DFT results

Calculations on Na3NbSe4 (space group I-43m, cubic) with r2SCAN+rVV10 yield a magnetic moment per atom of 0.0 μB per atom.